Calculated properties

Q: What does r²SCAN with HSE06 band edges give for a Ti interstitial (Ti<sub>i</sub>) in zinc-blende CdS (at the defect's most favorable μ limit) (remark: further charges may be stable)?
A: The defect formation energy ΔH<sub>D</sub>,q (q = +4, E<sub>F</sub> = E<sub>V</sub>) is -2.27 eV and the defect formation energy ΔH<sub>D</sub>,q (q = +3, E<sub>F</sub> = E<sub>V</sub>) is -1.71 eV.

Q: What does r²SCAN with HSE06 band edges give for N at the Se position (NSe) in GaPSeS<sub>3</sub> in P1 (at the defect's most favorable μ limit) (remark: further charges may be stable)?
A: The defect formation energy ΔH<sub>D</sub>,q (q = +1, E<sub>F</sub> = E<sub>V</sub>) is 2.80 eV, the defect formation energy ΔH<sub>D</sub>,q (q = 0, E<sub>F</sub> = E<sub>V</sub>) is 2.57 eV and the defect formation energy ΔH<sub>D</sub>,q (q = -1, E<sub>F</sub> = E<sub>V</sub>) is 3.40 eV.

Task: estimate the r²SCAN with HSE06 band edges result for Hf at the Al position (HfAl) in Al<sub>7</sub>BN<sub>8</sub> in Cm (4b site (0.34, 0.24, 0.17), under growth conditions most favorable to the defect).
Answer: defect formation energy ΔH<sub>D</sub>,q (q = +1, E<sub>F</sub> = E<sub>V</sub>) -1.62 eV, defect formation energy ΔH<sub>D</sub>,q (q = 0, E<sub>F</sub> = E<sub>V</sub>) 2.24 eV, defect formation energy ΔH<sub>D</sub>,q (q = -1, E<sub>F</sub> = E<sub>V</sub>) 6.52 eV, defect formation energy ΔH<sub>D</sub>,q (q = -2, E<sub>F</sub> = E<sub>V</sub>) 11.84 eV and defect formation energy ΔH<sub>D</sub>,q (q = -3, E<sub>F</sub> = E<sub>V</sub>) 16.91 eV

Q: What does r²SCAN+rVV10 with HSE06 band edges give for In at the Cd position (InCd) in MgCdSe<sub>2</sub> in R3m (at the defect's most favorable μ limit) (remark: further charges may be stable)?
A: The defect formation energy ΔH<sub>D</sub>,q (q = +1, E<sub>F</sub> = E<sub>V</sub>) is -1.42 eV and the defect formation energy ΔH<sub>D</sub>,q (q = -1, E<sub>F</sub> = E<sub>V</sub>) is 3.53 eV.